First-principles data

- hexagonal CuYGe (P6₃mc), constrained to the CuYSn lattice: hybrid DFT (HSE06) wavenumber of the lowest-lying optical phonon at the Brillouin zone centre (negative if imaginary) 76.34 1/cm
- orthorhombic B₃P₂Sb (Imm2), P = 4 GPa: DFT (PBEsol) wavenumber of the lowest-lying optical phonon at the Brillouin zone centre (negative if imaginary) 169.4 1/cm, lattice thermal conductivity (κ_xx + κ_yy + κ_zz)/3 at 300 K 163.2 W/mK, directionally averaged lattice thermal conductivity at 300 K without isotope scattering 181.9 W/mK
- rhombohedral BiAlF₆ (R-3): hybrid DFT (HSE06) wavenumber of the lowest-lying optical phonon at the Brillouin zone centre (negative if imaginary) 76.45 1/cm
- monoclinic Na₂AcLuSe₄ (P2/m): SevenNet-0 (machine-learned potential) wavenumber of the lowest-lying optical phonon at the Brillouin zone centre (negative if imaginary) 48.31 1/cm